Simulation summary

[r²SCAN+rVV10] ordered Ba0.2Sr0.8O [R-3m, No. 166]: energy of formation = -2.99 eV per atom
[the Boltzmann equation for a metal (r²SCAN, scaled by Ziman's formula, with PBEsol's spin-orbit correction)] Th5As4Te [R-3m, No. 166], spin-orbit: if heavy: phonon-limited resistivity at 77 K by Ziman's formula in r2SCAN, with any correction for spin-orbit coupling = 7.58 μΩ cm
[r²SCAN with spin-orbit coupling, by independent particles and with the shift to HSE06's gap] ThTe2I2 [C2/m], gap: HSE06, wavelength: 589, thickness: 500 (remark: rough): absorption coefficient at 589 nm with spin-orbit coupling = 11.58 per μm
[r²SCAN] NiTiF6 [R-3], (01-12) surface: ionization potential = 8.08 eV